{"compound": "LiAgNb2O6", "space_group": "No. 146", "method": "HSE", "calculated E_gap [eV]": 3.62}
{"compound": "AlTaO4", "space_group": "P-421m", "method": "r²SCAN", "calculated E_gap [eV]": 3.29}
{"compound": "lanthanum cobaltite (LaCoO3)", "space_group": "No. 167", "method": "r²SCAN+U", "calculated E_gap [eV]": 1.65, "expt.": "band gap = 0.5 eV (perovskite, low-spin state, t2g to eg gap)"}
{"compound": "RbNbB6O12", "space_group": "No. 167", "method": "r²SCAN+rVV10", "calculated E_gap [eV]": 4.57}